Calculated properties

Task: estimate the r2SCAN+rVV10 result for the etch step (*N)3Si(NH2) + HF(g) + NH3(g) → (*N)3SiF + NH3(g) + NH3(g) (HF replacing NH2, with NH3 as the proton's relay) on amorphous Si3N4 surface terminated with 4.3 NH2 and 4.3 NH per nm² (Si site with initial Si-N bond lengths of 1.73, 1.73, 1.79 and 1.79 Å, cleavage of the 1.73 Å bond, 1.16 nm² surface cell) (remark: its edge-sharing tetrahedra may be unusually reactive; one patch of a glass that a learned potential made; one site of one small amorphous model; the surface is metastable, as it has a lower form).
Answer: E_HOMO of the reacted slab (E_vac = 0, any gas product removed) -4.91 eV, lowest unoccupied energy level of the slab relative to vacuum after the reaction step and removal of any gaseous product -1.03 eV and post-reaction outward dipole of the simulation cell minus that of the pre-reaction surface (any gas-phase product excluded) -0.25 e Å

Q: What does HSE06 on r2SCAN geometries give for an O atom (bonded to 3 In and 1 Ga; 3.06 Å from the defect) at an O vacancy holding two H (charge +2; as one H on metal and a hydroxyl; the missing O was bonded to 2 In, 1 Ga and 1 Zn; nearest metals Ga at 1.7 Å, Zn at 2.2 Å, In at 2.3 Å, In at 2.3 Å and In at 3.7 Å) in amorphous InGaZnO4 (cooled at 270 K/ps) (remark: such values missed their lab check; a learned potential made the glass)?
A: The ¹⁷O quadrupole coupling constant (C_Q) is 2.34 MHz.